Simulation summary

We ran a mean-field microkinetic model on optB88-vdW//rev-vdW-DF2 (worse than guessing on published processes) on thermal ALD of Ir on Ir(111) using Ir(acac)3 and O3 (doses: 10 Pa for 2 s then 100 Pa for 10 s, with 5 s purges, acac: acetylacetonate) (remark: this model missed its lab check; the model has no sink for the precursor's carbon, so any that stays limits growth; no sign that the precursor is stable; saturation is unsure, as dense layers rebuild the surface; near this end, the outcome rests on a by-product's vapour pressure, which is very unsure) and found that its upper temperature limit of the ALD window (scanned from 50 to 400 °C) is 350 °C.
When thermal ALD of Ru on Ru(0001) from Ru(C6H6)(chd), then O2, then NH3 (doses: 10 Pa for 2 s then 100 Pa for 10 s then 100 Pa for 10 s, with 5 s purges, chd: 1,3-cyclohexadiene) is calculated with a mean-field microkinetic model on r²SCAN+rVV10//rev-vdW-DF2 (worse than guessing on published processes) (remark: this model missed its lab check; depends on steps whose barriers are unknown; the model has no sink for the precursor's carbon, so any that stays limits growth; no sign that the precursor is stable), the upper temperature limit of the ALD window (scanned from 50 to 400 °C) is 400 °C.